α-quartz SiO2 in P3_221, No. 154, interstitial C (C(i)), charge 0, atom: Si with 3 O at 1.61 Å and 1 C at 1.87 Å, 1.9 Å from the defect | r2SCAN ΔSCF (remark: such values missed their lab check; the frozen core may make Si's shifts 10 to 20% too large) | ΔBE(Si 2p) vs. defect-free bulk: -0.79 eV | Si 2p BE shift due to initial-state effects, relative to the perfect lattice: -0.46 eV | screening contribution to the Si 2p binding-energy shift with respect to the pristine crystal: -0.33 eV
Al2Sr3Si2 in Immm, No. 71, r²SCAN geometry, a < b < c setting | DFT-HSE06 | (ρ₀λ)_a, constant mean free path: 25.5 ×10⁻¹⁶ Ω m² | ρλ along the b axis at constant λ: 36.4 ×10⁻¹⁶ Ω m² | c-axis ρ₀λ figure of merit in the constant-mean-free-path approximation: 435 ×10⁻¹⁶ Ω m² | resistivity scaling figure of merit ρλ (constant-λ approximation, from orientation-averaged σ): 43.5 ×10⁻¹⁶ Ω m²
amorphous phase of In-Ga-Zn-O with 10:1:1 cation stoichiometry, O atom (bonded to 3 In and 1 Ga at 2.06 to 2.27 Å), defect-free, melt-quenched sample 3 | LAK on r2SCAN geometries (remark: such values missed their lab check; a learned potential made the glass) | ¹⁷O NMR quadrupolar coupling parameter C_Q: -2.44 MHz
ZnGaInO4 in P2/m, No. 10, pair made of a Zn vacancy defect and Al incorporated on the Zn sublattice (Vac(Zn)–Al(Zn)), Ga and Zn ordered in rows, charge 0, spin 1/2, about C1 symmetry, nucleus: In with 6 O at 2.10 to 2.28 Å, 4.62 Å from the atom with the most spin | DFT-HSE06 (remark: this charge is never the stable one; the isotropic part lacks core polarization) | A_iso(¹¹⁵In): -15.0 MHz | ¹¹⁵In dipolar hyperfine coupling T (A∥ = A_iso + 2T): 0.42 MHz